formula  symmetry  system  functional  remark  result
Al2O3  C2/m  Zr migration by the interstitial mechanism, θ-phase, charge +4  DFT-HSE06  r2SCAN's barrier changed by +0.51 eV from the smaller supercell to the larger, so it may not be converged in the cell's size; In r2SCAN a form with the displaced host atom further from the guest, or the host further rearranged, lies up to 0.3 eV below the lowest compact form  migration barrier (along [0 1 0]) 1.96 eV
indium niobate  P2/c  In vacancy hopping, ion charge: 3, path: the easiest  r2SCAN on a learned potential's paths  -  migration barrier 2.39 eV
germanium  -  $\mathrm{Hf_{i}}$ diffusion, 2+ charge state, unpaired electrons: 2  DFT-r2SCAN  -  migration barrier (in all three dimensions) 1.54 eV
La2O3  -  N migration by the vacancy mechanism, hexagonal, on O's site, paired with a vacancy of O, charge +1  RPA+ on r2SCAN's orbitals  this method missed its lab check  migration barrier (within the (0 0 1) plane) 0.89 eV
β-silicon nitride  -  $\mathrm{Mg_{i}}$ diffusion, 2+ charge state  DFT-HSE06  -  migration barrier (along [0 0 1]) 0.10 eV
tetragonal tin monoxide  -  $\mathrm{F_{i}}$ diffusion, 1- charge state  DFT-r2SCAN  this method missed its lab check  migration barrier (within the (0 0 1) plane) 0.17 eV
ZnS  F-43m  Au migration by the interstitial mechanism, zinc-blende, charge +1  DFT-HSE06  -  migration barrier (in all three dimensions) 0.66 eV
GeO2  -  La migration by the vacancy mechanism, rutile, on Ge's site, paired with a vacancy of Ge, charge -5  DFT-r2SCAN  this method missed its lab check  migration barrier (along [0 0 1]) 2.68 eV
Zn$_3$BeS$_4$  I-42m  S vacancy hopping, ion charge: -2, path: the easiest  HSE06 on a learned potential's paths  -  migration barrier 1.68 eV
bulk 2H-tungsten disulfide  -  $\mathrm{N_{i}}$ diffusion, neutral charge state, unpaired electrons: 1  DFT-HSE06  -  migration barrier (within the (0 0 1) plane) 2.70 eV
AlN  -  In migration by the interstitial mechanism, wurtzite, charge +3  DFT-HSE06  r2SCAN's barrier changed by +0.38 eV from the smaller supercell to the larger, so it may not be converged in the cell's size; In r2SCAN a form with the displaced host atom further from the guest, or the host further rearranged, lies up to 0.3 eV below the lowest compact form; r2SCAN's value in the smaller cell, where this and the later corrections are taken, differs from the larger cell's by 0.31 eV; this method missed its lab check  migration barrier (within the (0 0 1) plane) 1.95 eV
ordered zinc-blende In$_{0.5}$Ga$_{0.5}$As  -  $\mathrm{Ar_{i}}$ diffusion, neutral charge state  RPA+ on HSE06's orbitals  In r2SCAN, at the highest saddle, a mostly filled level lies 0.19 eV above the host's conduction edge, so with that method's gap the defect may not hold this charge there; The program warned of gap_may_close  migration barrier (within the (0 0 1) plane) 0.85 eV